DFT results

We ran HSE06 on r²SCAN+rVV10 geometries on GaS 4-layer slab, AbbA/BccB/CaaC/BccB stacking (stacking order: bottom → top, anions: uppercase) (remark: not checked against measurements) and found that its share of the conduction band minimum on layer 1 from the bottom is 16 %, its share of the conduction band minimum on layer 2 from the bottom is 39 %, its share of the conduction band minimum on layer 3 from the bottom is 40 % and its share of the conduction band minimum on layer 4 from the bottom is 5 %.